Relaxed structures from a DFT study of these cases:
- a Si vacancy with added 3 H near the interface of Si3N4 on Si(001)
- a Si vacancy near the interface of Si3N4 on Si(001)

They can include metastable forms and reference structures, such as a clean host or a free molecule. Learned potentials proposed many of the starting structures, and made any amorphous part.

A periodic cell (H21N72Si162, net moment 1 μB), relaxed in r2SCAN:
255
Lattice="11.5491 0 0 0 11.5491 0 0.5542 0.4135 28.1478" pbc="T T T"
N 6.864 3.535 0.027
Si 6.564 8.954 0.043
N 11.402 5.032 0.1
N 6.559 10.642 0.123
H 0.111 5.995 0.281
N 4.039 3.933 0.47
N 4.158 0.223 0.575
Si 9.717 0.462 0.795
Si 9.92 4.565 0.982
Si 9.72 8.474 0.968
Si 2.481 3.458 1.149
Si 5.644 3.798 1.214
Si 2.549 11.517 1.236
Si 2.815 7.721 1.321
Si 5.647 11.415 1.413
Si 5.211 7.833 1.541
Si 9.967 2.371 2.215
Si 2.125 5.661 2.341
Si 9.769 6.396 2.377
Si 5.885 5.808 2.506
Si 9.633 10.209 2.482
Si 5.994 1.916 2.575
Si 2.163 9.633 2.569
Si 2.267 1.801 2.704
Si 5.716 9.675 2.927
Si 8.037 2.158 3.721
Si 0.185 6.053 3.699
Si 0.201 2.144 3.784
Si 7.873 6.049 3.769
Si 0.101 9.879 3.762
Si 3.966 5.768 3.884
Si 7.826 9.844 3.948
Si 4.146 1.925 4.051
Si 3.838 9.73 4.214
Si 0.184 4.103 5.105
Si 7.929 4.074 5.111
Si 0.168 7.923 5.138
Si 0.166 0.218 5.188
Si 7.893 0.265 5.221
Si 7.852 7.883 5.238
Si 4.045 3.921 5.295
Si 3.947 7.697 5.312
Si 4.003 0.116 5.487
Si 9.829 4.049 6.508
Si 9.809 7.853 6.547
Si 9.81 0.17 6.592
Si 2.062 4.023 6.559
Si 6.019 4.024 6.553
Si 2.02 7.841 6.61
Si 5.927 7.835 6.591
Si 2.012 0.195 6.683
Si 6.01 0.178 6.676
Si 9.812 2.139 7.908
Si 5.964 5.926 7.945
Si 9.817 5.938 7.923
Si 9.805 9.762 7.945
Si 2.038 2.144 7.981
Si 5.974 2.137 7.97
Si 2.055 5.924 7.952
Si 5.968 9.75 7.967
Si 2.065 9.761 7.971
Si 4.008 2.143 9.288
Si 7.908 2.134 9.303
Si 11.685 2.138 9.343
Si 4.009 5.947 9.277
Si 7.888 5.937 9.286
Si 11.712 5.92 9.329
Si 7.881 9.732 9.329
Si 11.714 9.736 9.347
Si 4.018 9.766 9.301
Si 4.015 0.174 10.593
Si 7.886 0.172 10.599
Si 11.711 0.165 10.624
Si 11.715 4.048 10.733
Si 4 4.059 10.67
Si 7.874 4.055 10.684
Si 4.019 7.835 10.689
Si 7.881 7.803 10.711
Si 11.728 7.805 10.736
Si 5.945 0.205 11.926
Si 2.101 0.19 11.954
Si 5.921 4.062 12.025
Si 9.792 11.663 11.965
Si 2.115 4.064 12.085
Si 9.78 4.071 12.057
Si 2.121 7.816 12.11
Si 5.937 7.797 12.07
Si 9.794 7.776 12.091
Si 9.771 2.07 13.239
Si 6.01 9.828 13.25
Si 2.134 2.089 13.347
Si 5.866 2.112 13.315
Si 2.08 9.838 13.322
Si 9.802 9.744 13.35
Si 5.897 5.887 13.534
Si 2.142 5.914 13.586
Si 9.79 5.907 13.564
Si 7.838 2.01 14.533
Si 4.078 9.945 14.534
Si 11.691 2.062 14.551
Si 7.874 9.72 14.684
Si 11.715 9.757 14.711
Si 4.001 2.167 14.807
Si 7.814 5.833 14.912
Si 11.744 5.914 14.945
Si 4.048 5.886 15.078
Si 4.158 8.151 15.949
Si 7.895 11.709 15.929
Si 11.578 11.753 15.934
Si 4.183 11.747 16.015
Si 7.858 3.733 16.08
Si 11.701 3.812 16.086
Si 7.789 7.845 16.155
Si 11.841 7.935 16.224
H 1.345 0.345 16.611
Si 3.989 3.813 16.567
H 9.638 9.785 17.105
Si 9.714 0.706 17.307
Si 9.793 3.176 17.292
Si 9.76 8.3 17.31
Si 2.385 8.518 17.362
Si 6.081 11.668 17.403
Si 5.919 8.492 17.468
Si 6.162 3.206 17.647
H 2.11 10.813 17.599
Si 1.8 3.459 17.743
H 2.297 1.202 18.225
N 2.21 10.034 18.243
N 6.112 10.096 18.183
N 6.289 1.531 18.46
N 1.691 1.911 18.623
N 2.753 7.329 18.558
N 5.646 7.333 18.735
H 6.374 6.627 18.808
N 9.79 4.022 18.88
N 6.631 4.324 18.949
N 1.282 4.648 18.949
H 6.841 10.052 18.905
H 11.567 7.223 18.956
Si 4.174 6.789 19.415
N 11.172 9.921 19.43
Si 9.981 11.188 19.424
N 3.994 5.061 19.461
Si 1.353 7.313 19.577
Si 9.858 8.742 19.613
Si 8.211 4.078 19.676
Si 1.305 10.144 19.743
Si 11.309 4.301 19.775
Si 0.824 1.438 20.085
N 8.794 10.113 20.134
N 10.718 0.91 20.248
Si 6.424 1.678 20.224
Si 5.353 4.277 20.199
Si 2.437 4.896 20.303
H 10.084 1.678 20.443
N 1.665 8.739 20.549
N 7.822 2.63 20.623
N 5.099 2.681 20.698
N 0.506 2.998 20.686
N 1.654 11.555 20.743
N 1.742 6.343 20.88
H 4.025 10.245 20.87
N 9.308 7.787 20.98
H 6.147 8.656 21.045
N 8.376 5.069 21.086
N 4.17 7.157 21.188
N 10.93 5.111 21.287
N 6.006 0.559 21.517
Si 2.602 7.738 21.543
H 6.514 5.765 21.605
Si 8.372 9.238 21.596
N 5.776 5.075 21.676
Si 9.576 6.178 21.683
N 6.645 9.229 21.726
N 3.088 4.368 21.836
N 4.005 10.389 21.881
Si 8.29 3.609 22
Si 11.242 3.537 22.069
Si 4.886 1.789 22.162
Si 4.286 5.692 22.223
Si 2.666 11.469 22.211
Si 5.716 10.57 22.294
N 3.17 1.573 22.376
N 9.782 2.805 22.386
H 11.606 8.768 22.483
H 11.026 11.593 22.799
Si 2.502 3.103 22.855
N 11.317 7.983 23.056
N 2.427 8.083 23.128
N 0.815 3.053 23.231
N 8.977 9.556 23.231
N 9.276 6.441 23.418
N 7.986 3.824 23.714
N 5.443 2.035 23.819
Si 9.825 8.099 23.831
N 2.099 10.84 23.793
N 10.898 11.541 23.809
N 8.226 0.955 23.857
Si 9.102 2.429 23.906
N 4.219 5.946 23.926
Si 1.114 7.435 23.936
N 6.063 10.822 24.005
N 1.357 5.792 24.105
H 4.442 7.927 24.245
Si 9.236 11.094 24.178
Si 2.677 9.254 24.324
Si 6.592 0.884 24.444
N 3.082 3.528 24.391
H 0.595 5.286 24.547
Si 8.388 5.343 24.481
N 4.311 8.826 24.698
Si 2.825 5.204 24.755
Si 0.807 11.544 24.768
Si 11.979 2.745 24.851
N 7.037 6.31 24.892
Si 5.494 5.643 25.027
N 10.271 2.519 25.079
Si 4.471 2.798 25.075
N 1.414 8.438 25.333
Si 5.567 9.772 25.291
N 1.297 1.488 25.534
N 10.103 8.402 25.556
N 5.243 4.14 25.799
N 11.944 4.085 25.914
N 8.815 10.843 25.855
N 9.117 4.903 26.011
N 11.894 10.718 26.141
N 6.58 1.011 26.189
N 3.929 1.731 26.318
Si 10.301 3.734 26.254
N 6.988 8.845 26.285
Si 11.67 9.04 26.262
Si 8.825 9.231 26.355
N 2.814 5.34 26.496
Si 6.767 7.081 26.451
N 4.753 10.581 26.523
N 5.192 6.522 26.58
Si 2.31 1.718 26.941
Si 5.041 0.635 27.003
H 4.043 10.038 26.995
Si 8.006 11.942 27.031
Si 4.442 5.064 27.078
Si 1.417 4.577 27.168
H 10.24 3.265 27.635
Si 8.585 5.092 27.682
N 7.789 6.59 27.697
Si 12.001 11.08 27.82
N 9.036 1.333 27.902
N 2.058 3.181 27.942
H 2.986 8.317 28.039
N 11.607 9.253 28.028
N 2.041 11.883 27.993
H 7.76 2.981 28.118
H 8.387 7.319 28.076
N 8.847 9.006 28.065

A periodic cell (H21N72Si162, net moment 1 μB), relaxed in r2SCAN:
255
Lattice="11.5491 0 0 0 11.5491 0 0.5542 0.4135 28.1478" pbc="T T T"
N 6.852 3.556 0.008
N 11.386 5.068 0.091
Si 6.565 8.977 0.069
N 6.545 10.664 0.12
H 0.107 6.019 0.314
N 4.033 3.963 0.456
N 4.148 0.249 0.568
Si 9.706 0.475 0.818
Si 9.914 4.579 0.985
Si 9.722 8.482 0.978
Si 2.476 3.49 1.15
Si 5.638 3.813 1.207
Si 2.54 11.538 1.236
Si 2.816 7.729 1.315
Si 5.633 11.432 1.417
Si 5.209 7.834 1.542
Si 9.968 2.382 2.222
Si 2.125 5.672 2.344
Si 9.766 6.401 2.383
Si 5.888 5.809 2.509
Si 9.633 10.21 2.491
Si 5.992 1.927 2.569
Si 2.16 9.638 2.56
Si 2.265 1.817 2.695
Si 5.714 9.678 2.922
Si 8.036 2.146 3.717
Si 0.184 6.037 3.701
Si 0.202 2.13 3.784
Si 7.874 6.031 3.774
Si 0.102 9.858 3.765
Si 3.968 5.753 3.883
Si 7.824 9.823 3.947
Si 4.145 1.913 4.044
Si 3.835 9.707 4.209
Si 0.196 4.082 5.104
Si 7.938 4.051 5.114
Si 0.172 7.896 5.149
Si 0.176 0.195 5.186
Si 7.899 0.243 5.215
Si 7.855 7.86 5.245
Si 4.052 3.901 5.294
Si 3.948 7.673 5.316
Si 4.009 0.093 5.476
Si 9.845 4.004 6.503
Si 9.82 0.126 6.583
Si 2.073 3.982 6.56
Si 6.027 3.987 6.551
Si 2.026 7.794 6.619
Si 5.931 7.793 6.596
Si 9.813 7.802 6.556
Si 6.016 0.141 6.668
Si 2.022 0.151 6.678
Si 9.84 2.089 7.894
Si 9.827 5.875 7.929
Si 9.817 9.717 7.934
Si 2.061 2.096 7.974
Si 5.99 2.094 7.964
Si 2.07 5.872 7.959
Si 5.974 5.878 7.95
Si 2.079 9.717 7.966
Si 5.977 9.711 7.961
Si 4.027 2.077 9.285
Si 7.937 2.071 9.282
Si 11.711 2.07 9.335
Si 7.897 5.848 9.296
Si 11.727 5.848 9.334
Si 4.022 5.874 9.289
Si 4.028 9.704 9.298
Si 7.894 9.671 9.318
Si 11.725 9.676 9.338
Si 11.741 11.646 10.623
Si 4.04 11.658 10.59
Si 7.913 11.666 10.58
Si 4.014 3.977 10.681
Si 7.876 3.953 10.703
Si 11.737 3.965 10.737
Si 7.915 7.727 10.691
Si 11.751 7.741 10.727
Si 4.041 7.769 10.685
Si 5.98 11.669 11.907
Si 5.978 7.674 12.036
Si 9.816 11.612 11.95
Si 2.129 11.652 11.956
Si 5.917 3.886 12.053
Si 2.131 3.953 12.098
Si 9.8 4.002 12.056
Si 2.141 7.726 12.1
Si 9.824 7.717 12.082
Si 9.754 2.007 13.242
Si 6.127 9.716 13.168
Si 2.159 9.744 13.317
Si 9.862 9.696 13.329
Si 5.781 1.933 13.407
Si 2.12 1.975 13.382
Si 5.955 5.744 13.489
Si 2.181 5.816 13.569
Si 9.84 5.848 13.556
Si 4.228 9.719 14.437
Si 7.811 1.944 14.532
Si 11.666 2.013 14.567
Si 7.94 9.662 14.663
Si 11.776 9.742 14.692
Si 7.859 5.76 14.892
Si 3.875 1.809 14.976
Si 4.115 5.638 15.012
Si 11.798 5.862 14.955
Si 4.411 7.865 15.784
Si 7.808 11.645 15.916
Si 11.48 11.716 15.952
Si 7.844 3.681 16.068
Si 11.712 3.761 16.108
Si 7.906 7.782 16.125
Si 0.417 7.929 16.182
Si 4.026 11.235 16.201
Si 3.978 3.627 16.567
H 1.051 0.376 16.89
Si 2.661 8.524 17.042
H 9.707 9.761 17.148
N 2.841 10.279 17.178
Si 9.604 0.698 17.273
Si 9.777 3.164 17.288
Si 9.869 8.268 17.276
Si 6.055 8.395 17.44
H 1.977 10.766 17.392
Si 6.031 11.561 17.421
Si 6.15 3.132 17.63
Si 1.802 3.42 17.779
N 6.16 9.989 18.2
H 2.256 1.147 18.343
N 6.266 1.461 18.471
N 2.949 7.578 18.497
N 1.679 1.886 18.725
H 6.399 6.453 18.685
N 5.807 7.28 18.756
H 11.745 7.489 18.799
N 9.772 4.05 18.867
N 6.612 4.299 18.918
N 1.284 4.674 18.944
H 6.884 9.949 18.927
N 3.999 5.16 19.433
Si 4.28 6.876 19.397
Si 1.514 7.558 19.422
Si 9.873 11.243 19.385
N 11.13 9.978 19.473
Si 9.772 8.735 19.588
Si 8.194 4.091 19.657
Si 11.288 4.363 19.757
Si 0.721 1.506 20.133
N 8.747 10.12 20.114
N 10.623 0.939 20.242
Si 6.403 1.693 20.213
Si 5.332 4.31 20.161
Si 2.433 5.042 20.245
N 1.896 8.955 20.441
Si 0.941 10.245 20.358
H 9.997 1.697 20.503
N 7.805 2.648 20.618
N 5.078 2.718 20.68
N 0.423 3.054 20.679
N 1.768 6.543 20.739
H 3.966 10.371 20.92
N 9.258 7.816 20.976
N 1.485 11.68 21.022
N 8.36 5.093 21.068
H 6.114 8.711 21.063
N 4.22 7.241 21.182
N 10.932 5.197 21.271
N 6 0.611 21.534
Si 2.665 7.84 21.514
N 5.758 5.102 21.648
H 6.509 5.779 21.579
Si 8.337 9.269 21.608
Si 9.547 6.213 21.67
N 6.614 9.281 21.743
N 3.028 4.494 21.797
N 3.983 10.493 21.933
Si 8.264 3.64 21.991
Si 11.212 3.618 22.068
Si 4.902 1.858 22.17
Si 4.289 5.756 22.206
Si 5.708 10.633 22.321
N 3.182 1.677 22.387
N 9.765 2.858 22.381
Si 2.693 11.586 22.36
Si 2.488 3.211 22.828
H 11.567 9.017 22.765
H 10.999 11.747 22.826
N 11.299 8.078 23.051
N 2.397 8.188 23.087
N 0.805 3.125 23.211
N 8.962 9.595 23.229
N 9.282 6.476 23.409
N 7.967 3.868 23.706
N 5.445 2.086 23.826
Si 9.803 8.132 23.844
N 10.892 11.566 23.823
N 8.224 1.002 23.861
Si 9.091 2.483 23.907
N 4.218 6.011 23.908
Si 1.106 7.502 23.912
N 2.116 10.911 23.875
N 6.063 10.872 24.023
N 1.355 5.861 24.077
H 4.45 7.969 24.223
Si 9.22 11.134 24.191
Si 2.684 9.303 24.347
N 3.08 3.602 24.364
Si 6.591 0.934 24.462
H 0.6 5.363 24.548
Si 8.381 5.38 24.482
Si 2.822 5.274 24.749
N 4.317 8.865 24.684
Si 11.981 2.812 24.837
Si 0.784 11.602 24.811
N 7.035 6.356 24.882
Si 5.489 5.694 25.021
N 10.275 2.576 25.059
Si 4.455 2.85 25.07
N 1.407 8.491 25.317
Si 5.57 9.807 25.303
N 1.28 1.55 25.537
N 10.09 8.442 25.558
N 5.229 4.192 25.786
N 11.943 4.154 25.895
N 8.796 10.876 25.855
N 9.109 4.937 26.005
N 6.574 1.058 26.2
Si 10.304 3.781 26.248
N 11.862 10.758 26.161
N 3.916 1.776 26.306
N 6.981 8.879 26.28
Si 11.661 9.076 26.272
Si 8.812 9.266 26.365
N 2.807 5.396 26.486
Si 6.765 7.121 26.451
N 4.732 10.625 26.509
N 5.187 6.567 26.569
Si 2.299 1.763 26.948
Si 7.995 0.424 27.045
Si 5.027 0.677 27.001
H 4.067 10.068 27.03
Si 4.436 5.11 27.076
Si 1.412 4.626 27.164
H 10.255 3.278 27.617
Si 8.576 5.116 27.684
N 7.789 6.617 27.686
Si 11.991 11.107 27.846
N 9.041 1.353 27.904
N 2.052 3.226 27.929
H 2.992 8.317 28.029
N 11.609 9.267 28.03
N 2.032 11.919 27.985
H 7.755 3.005 28.106
H 8.378 7.342 28.086
N 8.845 9.034 28.068

A periodic cell (H21N72Si162, charge +1), relaxed in r2SCAN:
255
Lattice="11.5491 0 0 0 11.5491 0 0.5542 0.4135 28.1478" pbc="T T T"
N 6.856 3.551 0.013
N 11.39 5.064 0.098
Si 6.566 8.973 0.064
N 6.55 10.66 0.124
H 0.097 6.023 0.3
N 4.035 3.96 0.46
N 4.15 0.246 0.572
Si 9.709 0.471 0.816
Si 9.915 4.574 0.983
Si 9.724 8.48 0.975
Si 2.479 3.484 1.149
Si 5.64 3.809 1.207
Si 2.543 11.534 1.236
Si 2.818 7.723 1.316
Si 5.637 11.428 1.416
Si 5.213 7.831 1.543
Si 9.969 2.375 2.222
Si 2.126 5.665 2.344
Si 9.767 6.395 2.384
Si 5.889 5.805 2.508
Si 9.634 10.204 2.493
Si 5.995 1.922 2.57
Si 2.163 9.632 2.56
Si 2.27 1.811 2.698
Si 5.715 9.675 2.925
Si 8.039 2.14 3.721
Si 0.186 6.033 3.7
Si 0.206 2.124 3.784
Si 7.875 6.027 3.775
Si 0.104 9.853 3.764
Si 3.97 5.749 3.883
Si 4.15 1.907 4.048
Si 7.825 9.818 3.951
Si 3.836 9.706 4.21
Si 7.937 4.048 5.113
Si 0.195 4.077 5.102
Si 0.171 7.892 5.145
Si 0.178 0.19 5.183
Si 7.901 0.238 5.218
Si 7.855 7.854 5.244
Si 4.055 3.897 5.293
Si 3.951 7.67 5.312
Si 4.012 0.09 5.48
Si 9.844 4.002 6.501
Si 9.823 0.123 6.583
Si 2.074 3.983 6.555
Si 6.027 3.984 6.551
Si 2.027 7.796 6.613
Si 5.93 7.792 6.595
Si 9.812 7.801 6.556
Si 6.019 0.137 6.671
Si 2.023 0.153 6.678
Si 9.838 2.087 7.894
Si 5.972 5.877 7.949
Si 9.826 5.872 7.929
Si 9.818 9.713 7.941
Si 2.056 2.098 7.973
Si 5.99 2.092 7.964
Si 2.067 5.873 7.955
Si 2.078 9.716 7.967
Si 5.979 9.706 7.965
Si 4.025 2.081 9.281
Si 7.936 2.07 9.28
Si 11.707 2.074 9.335
Si 7.895 5.847 9.292
Si 11.727 5.849 9.332
Si 4.02 5.877 9.283
Si 4.03 9.707 9.297
Si 7.895 9.669 9.325
Si 11.728 9.675 9.342
Si 11.737 11.649 10.619
Si 4.036 11.662 10.586
Si 7.912 11.667 10.581
Si 4.01 3.98 10.675
Si 7.873 3.953 10.696
Si 11.732 3.969 10.736
Si 7.917 7.722 10.691
Si 11.751 7.738 10.729
Si 4.04 7.769 10.682
Si 9.815 11.614 11.95
Si 5.976 11.674 11.905
Si 5.978 7.678 12.033
Si 2.126 11.657 11.952
Si 5.912 3.889 12.05
Si 2.13 3.958 12.098
Si 9.793 4.008 12.053
Si 2.142 7.731 12.103
Si 9.823 7.719 12.088
Si 9.748 2.012 13.234
Si 6.122 9.72 13.165
Si 9.86 9.701 13.333
Si 2.153 9.751 13.315
Si 5.779 1.938 13.405
Si 2.115 1.978 13.378
Si 5.952 5.747 13.487
Si 2.178 5.817 13.572
Si 9.836 5.848 13.561
Si 4.222 9.724 14.431
Si 7.809 1.947 14.526
Si 11.659 2.02 14.557
Si 7.936 9.67 14.662
Si 11.775 9.747 14.694
Si 7.854 5.765 14.892
Si 3.872 1.817 14.964
Si 4.115 5.644 15.007
Si 11.797 5.864 14.955
Si 4.405 7.871 15.778
Si 7.814 11.652 15.917
Si 11.49 11.726 15.946
Si 7.847 3.679 16.066
Si 11.711 3.761 16.106
Si 7.902 7.788 16.123
Si 0.415 7.932 16.182
Si 4.025 11.238 16.196
Si 3.977 3.628 16.568
H 1.091 0.414 16.84
Si 2.657 8.526 17.043
H 9.718 9.762 17.122
N 2.841 10.281 17.17
Si 9.616 0.697 17.274
Si 9.777 3.169 17.292
Si 9.868 8.271 17.278
Si 6.05 8.398 17.438
H 1.985 10.773 17.406
Si 6.032 11.567 17.421
Si 6.153 3.138 17.637
Si 1.799 3.419 17.786
N 6.16 9.993 18.191
H 2.262 1.148 18.354
N 6.265 1.468 18.466
N 2.943 7.578 18.492
N 1.673 1.885 18.723
H 6.399 6.459 18.688
N 5.799 7.281 18.746
H 11.743 7.486 18.797
N 9.772 4.054 18.865
N 6.613 4.304 18.917
N 1.283 4.675 18.942
H 6.875 9.951 18.927
N 3.997 5.159 19.429
Si 4.275 6.875 19.395
Si 1.511 7.557 19.423
Si 9.871 11.246 19.393
N 11.127 9.98 19.471
Si 9.768 8.741 19.591
Si 8.194 4.094 19.66
Si 11.287 4.365 19.76
Si 0.719 1.508 20.138
N 8.743 10.124 20.115
N 10.62 0.943 20.245
Si 6.403 1.696 20.216
Si 5.33 4.312 20.164
Si 2.433 5.042 20.247
N 1.893 8.955 20.438
Si 0.938 10.245 20.359
H 9.996 1.696 20.526
N 7.805 2.651 20.616
N 5.078 2.719 20.679
N 0.425 3.057 20.68
N 1.768 6.543 20.738
H 3.968 10.377 20.919
N 9.256 7.818 20.973
N 1.484 11.681 21.022
N 8.36 5.095 21.069
H 6.105 8.697 21.08
N 4.22 7.242 21.179
N 10.932 5.199 21.272
N 6 0.611 21.532
Si 2.664 7.842 21.514
N 5.758 5.105 21.647
H 6.51 5.781 21.58
Si 8.333 9.27 21.611
Si 9.547 6.215 21.671
N 6.612 9.28 21.745
N 3.029 4.495 21.797
N 3.982 10.493 21.933
Si 8.264 3.642 21.992
Si 11.213 3.62 22.071
Si 4.901 1.858 22.172
Si 4.289 5.758 22.208
Si 5.707 10.633 22.323
N 3.181 1.678 22.385
N 9.765 2.858 22.38
Si 2.693 11.586 22.363
Si 2.488 3.211 22.83
H 11.567 9.015 22.764
H 11.001 11.744 22.828
N 11.299 8.076 23.049
N 2.397 8.188 23.086
N 0.805 3.124 23.212
N 8.963 9.595 23.229
N 9.281 6.477 23.409
N 7.968 3.868 23.707
N 5.445 2.085 23.826
Si 9.805 8.132 23.844
N 10.893 11.566 23.825
N 8.224 1.002 23.863
Si 9.091 2.482 23.907
N 4.218 6.011 23.91
Si 1.106 7.5 23.911
N 2.117 10.911 23.876
N 6.063 10.872 24.024
N 1.356 5.86 24.078
H 4.45 7.968 24.226
Si 9.221 11.133 24.191
Si 2.684 9.303 24.347
N 3.081 3.601 24.366
Si 6.592 0.934 24.464
Si 8.381 5.381 24.483
H 0.601 5.363 24.55
N 4.316 8.864 24.685
Si 11.982 2.811 24.839
Si 2.822 5.273 24.751
Si 0.784 11.601 24.813
N 7.036 6.356 24.885
Si 5.49 5.694 25.023
N 10.276 2.576 25.06
Si 4.456 2.849 25.072
N 1.407 8.489 25.317
Si 5.569 9.807 25.303
N 1.28 1.548 25.54
N 10.092 8.44 25.559
N 5.23 4.191 25.788
N 11.945 4.152 25.897
N 8.798 10.875 25.857
N 9.11 4.937 26.007
N 6.575 1.056 26.203
Si 10.305 3.78 26.248
N 11.864 10.756 26.163
N 3.917 1.776 26.31
N 6.983 8.878 26.287
Si 11.662 9.074 26.27
Si 8.815 9.264 26.365
N 2.808 5.392 26.49
Si 6.766 7.118 26.454
N 4.734 10.623 26.514
N 5.187 6.566 26.573
Si 2.3 1.76 26.949
Si 7.997 0.422 27.045
Si 5.028 0.676 27.002
H 4.062 10.068 27.027
Si 4.437 5.108 27.077
Si 1.413 4.623 27.166
H 10.255 3.279 27.618
Si 8.576 5.112 27.684
N 7.786 6.613 27.694
Si 11.993 11.103 27.845
N 9.041 1.35 27.909
N 2.051 3.223 27.935
H 2.995 8.309 28.03
N 11.612 9.264 28.032
N 2.032 11.916 27.989
H 7.759 2.999 28.11
H 8.382 7.338 28.085
N 8.847 9.029 28.07
